Mg5Ni (space group P-62m), Co incorporated on the Ni sublattice, 1 out of 6 by r2SCAN -> substitution energy E_sub 0.8 eV
YZrCu2Ga2 (space group P-6m2), (11-20) facet, thickness t = 4.2 Å by PBEsol -> D(E) averaged from about 0.2 eV below to about 0.2 eV above EF 1.230 states/eV per atom
SrCa2CuF8 (space group P-1), neutral interstitial H, 36-atom simulation cell by LDA+U -> net spin magnetic moment per cell 2 μ_B, maximum spin magnetic moment on a single atom 0.616 μ_B
CaB2C2 (space group I4/mcm), (100) surface, 5.3 Å film by PBEsol -> EA 3.2 eV
RuRh2NiAl4 (space group P4mm) by LDA -> theoretical band gap 0.0 eV
ordered CdS0.5Te0.5 (space group Pmc21), (010) facet, thickness t = 22.5 Å by HISS+SOC -> theoretical smallest direct gap 1.691 eV
CsLaTe2 (space group P63/mmc), neutral Te interstitial, 32-atom simulation cell by B3PW91 -> theoretical widest gap in the density of states around EF 2.443 eV, theoretical E_gap (HOMO-LUMO) 2.443 eV
K2NiF4-type Sr2VO4, Y incorporated on the Sr sublattice, 1 out of 10 by r2SCAN -> lattice parameter along the a axis 3.789 angstrom, unit-cell edge length c 12.66 angstrom, mean dopant-site bond length (CN = 9) 2.522 angstrom, volume change per atom -0.643 %